Compound; Space group; System; Functional; Remark; Result; expt.
NiCoY2; P4/mmm, #123; -; rSCAN; -; magnetization M 0.19 Bohr magnetons per atom; -
Al3Nb4; I4/mmm, #139; (001) in-plane biaxial strain of +1.5%; mTASK; -; density of states N(E) averaged over approximately E_F ± 0.2 eV 0.793 states/eV per atom; -
BiLi3O4; I-43m, #217; -; GGA-PBEsol; -; bulk modulus B 86 GPa; -
Pt3TcO6; Cmmm, #65; (010) in-plane biaxial strain of +3%; r²SCAN; -; "density of states N(E) averaged over approximately E_F ± 0.2 eV 0.287 states/eV per atom; strain energy E_s 24.96 meV atom⁻¹; average of the two in-plane principal stresses (tension taken as positive) 11.70 GPa"; -
LaAuO2; P2/c; -; GGA-PBEsol; -; "transverse elastic wave velocity in the polycrystal 1.934 km/s; Θ_D (elastic) 248.8 K"; -
SrFe2O6; P63/mcm; -; r²SCAN; not the ground state; bulk modulus B 114 GPa; -
HfSn3S6Se2; P3m1; -1.5% biaxial strain in the (10-10) plane; HSE06+D3; -; "c-axis length 24.36 angstrom; calculated density 5.197 g/cm^3; mean nearest-neighbour (NN) spacing 2.573 angstrom; shortest bond length from Hf to its first coordination sphere 2.536 angstrom; longest Hf bond length in the first coordination shell 2.552 angstrom; strain component in the direction normal to (10-10) 0.425 %"; -
SnTiSSe3; Cm, #8; -; rev-vdW-DF2; -; density of states N(E) averaged over approximately E_F ± 0.2 eV 0.295 states/eV per atom; -
NiPd6; C2/m, #12; -; GGA-PBEsol; -; theoretical band-gap energy 0.00 eV; -
Sc2NiGa; P4/mmm; -; MACE-MPA-0 (machine-learned potential); -; ΔE_f -0.56 eV atom⁻¹; -
ordered MgSe0.5Te0.5; Cm, #8; P3m1 configuration; HSE; -; theoretical band-gap energy 2.64 eV; -
K2Ga2S3Se; R3m; -; rev-vdW-DF2; -; density of states N(E) averaged over approximately E_F ± 0.2 eV 0.627 states/eV per atom; -
VMnInF6; P312, #149; -; rMS-RPBEl; -; maximum local spin moment 4.610 μB; -
Cu2Mn; Immm, #71; -; PBEsol+DMFT; -; "largest screened d-shell local moment in the paramagnetic phase 3.475 μB; largest instantaneous d-shell moment m_inst 3.624 μB"; -
Sc4Ag2CuAl; R-3m; -; GGA-PBEsol; -; ΔE_f -0.32 eV atom⁻¹; -
Mg2SiO4; C2/m, #12; -; r²SCAN; -; "energy at which optical absorption first reaches 10 per micrometre 6.627 eV; reflectivity at 589 nm 7.252 %; refractive index n (λ = 589 nm) 1.737; optical constant k at λ = 589 nm 0.000; refractive index n (λ = 193 nm) 1.972; optical constant k at λ = 193 nm 0.133"; Mg2SiO4 (forsterite): refractive index = 1.67 (at 589 nm, single value for birefringent crystal)